DFT results

r²SCAN gives Si solute at the Σ9(114)[1-10] STGB in bcc Mo (areal solute density 1/0.84 nm⁻²) (remark: not checked against measurements) a segregation energy to the free surface, referenced to a substitutional solute in bulk Mo, most favourable site on either fracture surface (negative favours segregation) of -1.79 eV.